DFT results

According to HSE, interstitial Ru in monoclinic HfO2 [P21/c] (charge +3, spin 1/2, about Ci symmetry, nucleus: O with 1 Ru at 1.98 Å and 3 Hf at 2.19 to 2.22 Å, 1.98 Å from the atom with the most spin, mean of 2 alike) has a p-orbital spin population in the atom's PAW sphere of 0.045 electrons. According to HSE, a vacancy on the oxygen sublattice neighboring a carbon substitutional on silicon in α-quartz SiO2 (charge -1, spin 1/2, about C1 symmetry, nucleus: O with 2 Si at 1.62 to 1.65 Å, 3.08 Å from the atom with the most spin) has a p-orbital spin population in the atom's PAW sphere of 0.003 electrons.